| formula | space group | system | functional | remark | result |
|---|---|---|---|---|---|
| Ti2W3 | No. 12 | - | PW91 | - | density of states within about 0.2 eV of the Fermi level 1.107 states/eV per atom |
| Tl2SnPbI6 | No. 123 | - | GGA-PBE | - | hole mass (harmonic mean over directions) 0.058 m_e |
| MoWO6 | No. 99 | biaxially strained by -1.6% in the (001) plane | GGA-PBE | - | mean in-plane stress, positive in tension -5.562 GPa |
| spinel ZnNi2O4 | - | ferromagnetic (001) planes stacked antiferromagnetically | revPBE | - | net moment 0.00 μB per atom |
| GaAlO3 | No. 161 | biaxially strained by +1.6% in the (0001) plane | GGA-PBE | - | mean electron mass 0.30 electron masses |
| tetragonal PbTiO3 | - | ε_[110] = +0.75%, uniaxial | GW (G₀W₀@LDA) | - | computed band gap 3.55 eV |
| Ge3Si | No. 156 | - | PET-OMAD-S (machine-learned potential) | - | volume 22.0 Å³ per atom |
| B2 PdCu | No. 221 | - | GGA-PBEsol | doubtful | density of states within about 0.2 eV of the Fermi level 0.705 states/eV per atom |
| La5YO9 | P3m1 | +6.75% shear strain between [0001] and [1-100] | GGA-PBE | doubtful | hole mass (harmonic mean over directions) 4.119 m_e |
| InGaPSb | No. 156 | biaxially strained by +2.4% in the (0001) plane, cell otherwise fixed | PET-OMat-S (machine-learned potential) | without LO-TO splitting | top optical phonon 297 cm⁻¹ |
| In2Ga2AlP5 | R3m | -3.6% biaxial strain in the (0001) plane | GGA-PBEsol | - | mean electron mass 0.35 electron masses |
| WSiC2 | No. 156 | biaxially strained by -2% in the (0001) plane | GGA-PBE | - | lattice constant a 3.042 Å; lattice constant c 11.28 Å; density 8.665 g/cm³; mean distance to the nearest neighbour 1.920 Å; shortest distance from Si to its first shell of neighbours 1.861 Å; longest distance from Si to its first shell of neighbours 1.929 Å |